Formula; Symmetry; Case; Theory; Wavenumber of the lowest-lying optical phonon at the Brillouin zone centre (negative if imaginary) [cm^-1]
rhombohedral ordered Sn0.25Ge0.75; R-3m; +3% uniaxial strain along [11-20]; SevenNet-l3i5 (machine-learned potential); 34.09
hexagonal lanthanum iridium germanide LaIrGe; P63/mmc; -; MACE-MPA-0 (machine-learned potential); 31.01
cubic dinickel phosphide; Fm-3m; -; HSE06; 232.6
monoclinic ordered Cs0.5K0.5LiO; Cm; on the lattice of CsKIn2O2; MACE-MPA-0 (machine-learned potential); 45.42
monoclinic ordered In0.5Ga0.5P; Cm; -; MACE-MPA-0 (machine-learned potential); 61.99
NaAlSe2; C2/c; -0.8% biaxial strain in the (001) plane; r2SCAN; 62.83
monoclinic ordered In0.25Ga0.75P; Pm; -; HSE06; 64.00
TiCoAl; I4mm; -; MACE-MPA-0 (machine-learned potential); 143.2